Formula; System; Functional; Remark; Lower bound for the base-10 logarithm of the ratio of uptake rates on H-passivated Si versus SiO2 at 250 °C; Upper limit of the log10 uptake rate ratio, H-terminated Si vs. SiO2, at 250 °C
2×1 reconstruction of Si(100) saturated with one H per dimer atom, compared against amorphous SiO2 carrying 4.1 OH per nm²; "initial uptake of Si2Cl6 after the inhibitor (dimethylamino)trimethylsilane (100 Pa; a full layer wherever it stays), precursor at 10 Pa"; transition-state theory on r²SCAN+rVV10 (no better than guessing on published processes); "this method missed its lab check on sticking probabilities; first steps on ideal surfaces, not a film's selectivity; one patch of a glass that a learned potential made; the limits are for a further step that takes 1 s or no time; the slab has a lower form; this approach missed its lab check on selectivity"; 3.6; 6.7